[MACE-MPA-0 (machine-learned potential)] Sc2Cu3 (I4/mmm): G_H = 44.30 GPa, E_VRH = 114.5 GPa, second-order elastic constant C11 = 135.9 GPa, second-order elastic constant C12 = 75.35 GPa, second-order elastic constant C13 = 69.57 GPa, second-order elastic constant C33 = 126.9 GPa